Computed values

With r²SCAN, we obtain for Ta$_5$NbW$_6$ (Immm) an ε″ (interband, 3 eV) of 18 and an ε″ (interband, 5 eV) of 22.
Calculations on Ti$_4$AlC$_2$Sb (P$\bar{6}$m2) with r²SCAN yield an ε″ (interband, 3 eV) of 13 and an ε″ (interband, 5 eV) of 11.
Calculations on CsAmSe$_2$ (R$\bar{3}$m) with r2SCAN+rVV10 yield an ε″ (interband, 3 eV) of 1.3 and an ε″ (interband, 5 eV) of 5.5.
With r²SCAN, we obtain for RhZnGa (Pmmm) an ε″ (interband, 0.5 eV) of 26, an ε″ (interband, 0.75 eV) of 6.1, an ε″ (interband, 1 eV) of 4.2, an ε″ (interband, 1.25 eV) of 4.4, an ε″ (interband, 1.5 eV) of 5.2 and an ε″ (interband, 2 eV) of 5.5.